Calculated properties

According to DFT (r2SCAN), orthorhombic CsSc2CrF10 (Pmma) has a total magnetic moment per atom of 0.00 μ_B/atom.

At the DFT (PBE) level, monoclinic Sr3CdFe2O6 (C2/m) (-1.6% isotropic strain within the (100) plane) shows a total magnetic moment per atom of 0.51 μ_B/atom.

At the DFT (PBE) level, rhombohedral Li3CaMnAs3 (R-3) shows a total magnetic moment per atom of 0.00 μ_B/atom.

At the DFT (r2SCAN) level, monoclinic FeReO4 (C2/m) shows a total magnetic moment per atom of 0.67 μ_B/atom.

According to DFT (PBE), cubic Mn3Ni20P6 (Fm-3m) has a total magnetic moment per atom of 0.49 μ_B/atom.

At the DFT (LDA) level, cubic NiTi2 (Fm-3m) (keeping the NiCu2 lattice) shows a total magnetic moment per atom of 0.00 μ_B/atom.

According to DFT (PBE), orthorhombic YCo6Ge6 (Cmcm) has a total magnetic moment per atom of 0.00 μ_B/atom.

According to DFT (r2SCAN), inverse spinel ferrosoferric oxide has a total magnetic moment per atom of 0.57 μ_B/atom. In the lab, it shows a saturation moment per atom of 0.6 μB (0 K).

At the rev-vdW-DF2+U level, MnZnTe2 (Cm) shows a total magnetic moment per atom of 0.00 μ_B/atom.

At the DFT (PBEsol) level, tetragonal Sr2TiMnO6 (P4/mmm) (+1.6% (001) biaxial strain, out-of-plane dimension fixed) (remark: not the ground state) shows a total magnetic moment per atom of 0.30 μ_B/atom.

At the DFT (PBEsol) level, antiperovskite Fe3AlC (+0.75% [001] uniaxial strain) shows a total magnetic moment per atom of 0.59 μ_B/atom.

According to SCAN, orthorhombic Fe2PtPd3Ni6 (Pmm2) has a total magnetic moment per atom of 1.01 μ_B/atom.

According to DFT (PBE), orthorhombic SnFeGe (Ima2) ((001)-layered antiferromagnetic order) has a total magnetic moment per atom of 0.00 μ_B/atom.

According to PW91, beta-manganese(IV) oxide (P42/mnm) (+1.2% isotropic strain within the (001) plane) has a total magnetic moment per atom of 0.00 μ_B/atom.

At the DFT (PBE) level, CuFeSe2 (P3m1) (-0.75% biaxial strain in the (0001) plane) shows a total magnetic moment per atom of 0.91 μ_B/atom.

According to PBE+rVV10L, tetragonal MnPd (P4/mmm) has a total magnetic moment per atom of 0.00 μ_B/atom.